Computed values

1. CoIrPt4Ni2Si8 in Cm: PET-OMat-S (machine-learned potential) bulk modulus 181 GPa